Calculated properties

HSE03 gives TaIr₂ intermetallic [I4₁/amd] a density of states within about 0.4 eV of the Fermi level of 0.373 states/eV per atom.